r2SCAN+rVV10 predicts that a wurtzite-type Ga0.67Sc0.33N(0001) capacitor with Ir-terminated IrAl(001) electrodes at zero bias (8 cation planes thick, ordered alloy with zigzag chains of the rarer cation, CsCl-type IrAl strained to fit the film, abrupt single-domain model, at the interface that the polarization points toward) (remark: not checked against measurements) has a N_contacts/A for N(film)–Ir(electrode) of 2.3 per nm², a d_min(N_film–Ir_electrode) of 2.37 Å, an average N(film)–Ir(electrode) bond length of 2.37 Å, a N_contacts/A for Ga(film)–Ir(electrode) of 21.1 per nm², a d_min(Ga_film–Ir_electrode) of 2.55 Å and an average Ga(film)–Ir(electrode) bond length of 2.76 Å.